Simulation summary

We ran r2SCAN on an O atom (bonded to 1 In, 1 Ga and 2 Zn; 3.07 Å from the defect) at an O vacancy (charge +2; the missing O was bonded to 3 In; nearest metals In at 2.1 Å, In at 2.2 Å, In at 2.2 Å, Zn at 3.0 Å and In at 3.2 Å) in InGaZnO$_{4}$ in the amorphous phase (remark: such values missed their lab check; a learned potential made the glass) and found that its ¹⁷O quadrupolar coupling constant C_Q is -1.43 MHz and its asymmetry parameter η of the electric field gradient tensor is 0.64.